Calculated properties

crystal  symmetry  system  method  result  expt.
K  Im-3m  at 3 GPa  LDA  density of states within about 0.2 eV of the Fermi level 0.692 states/eV per atom; mean Fermi velocity 7.774 10⁵ m/s; Drude plasma energy (mean over directions) 4.738 eV; resistivity times mean free path, ρλ (mean over directions) 16.98 10⁻¹⁶ Ω m²  K (Im-3m) at ambient pressure: plasma energy = 3.84 eV (300 K, extrapolated from infrared, Drude fit from infrared)
HfVWC2  R3m, No. 160  -  GGA-PBEsol  bulk modulus 254 GPa  -